Task: estimate the GGA-PBEsol result for ZnAlBS4 [I-4].
Answer: electron effective mass 0.79 m₀

Task: estimate the r²SCAN result for O$_{12}$Sb$_{6}$W [R$\bar{3}$].
Answer: largest normal-mode wavenumber at the simulation cell's Brillouin-zone center 878.5 cm-1

Task: estimate the HSE result for Y3Cu [P4/mmm] (remark: doubtful: it includes the strain energy of another functional's geometry).
Answer: formation enthalpy -0.09 eV per atom

Task: estimate the rev-vdW-DF2 result for PtSSe [P2/m].
Answer: formation enthalpy -0.43 eV per atom

Task: estimate the MACE-MPA-0 (machine-learned potential) result for Al$_{9}$Ta$_{2}$Ti [Fmmm] (remark: without LO-TO splitting).
Answer: ω$_{max}$(Γ) 373 cm-1

Q: What does MACE-MPA-0 (machine-learned potential) give for CdCl$_{2}$H$_{2}$O$_{2}$Sr [P3m1]?
A: The B$_{0}$ is 30 GPa.

Task: estimate the evGW0@r²SCAN result for C2F4S2 [P21/c].
Answer: calculated band-gap energy 6.66 eV

Q: What does HISS give for B2 IrTi?
A: The calculated band-gap energy is 0.00 eV.
Experiment gives IrTi (phase not stated) a band gap of 0 eV (a metal, no gap).

Q: What does GLLB-SC give for ordered MgS$_{0.5}$Se$_{0.5}$ [R$\bar{3}$m] (-1% biaxial strain parallel to (0001))?
A: The calculated minimum vertical band gap is 4.894 eV.

Q: What does HSE give for Ni$_{5}$Zr [Cmmm]?
A: The density of states N(E) averaged over approximately E$_{F}$ ± 0.2 eV is 0.372 states/eV per atom.

Q: What does PET-MAD-S 1.6 (machine-learned potential) give for C$_{2}$InTi$_{3}$ MAX phase?
A: The volume per atom is 13.5 Å^3/atom.

Q: What does PET-OMat-S+D3(BJ) (machine-learned potential) give for ordered In$_{0.5}$Ga$_{0.5}$Te$_{0.25}$Se$_{0.25}$S$_{0.5}$ [Cm]?
A: The volume per atom is 27.1 Å^3/atom.

Task: estimate the r²SCAN+rVV10 result for ZrTa3Si4Te4 [I4mm].
Answer: formation enthalpy -0.54 eV per atom

Q: What does MACE-MPA-0 (machine-learned potential) give for ordered Hg$_{0.5}$Zn$_{0.5}$Se$_{0.375}$S$_{0.625}$ [P1]?
A: The aggregate shear-wave velocity V$_{S}$ is 1.771 km/s and the elastic Debye temperature θ$_{D}$ is 203.4 K.

Task: estimate the HISS result for CuHfPdY [F$\bar{4}$3m].
Answer: volume per atom 19.5 Å^3/atom

Task: estimate the r²SCAN result for GeLa$_{2}$Pt [Amm2].
Answer: resistivity ρ at 300 K 52.4 uOhm cm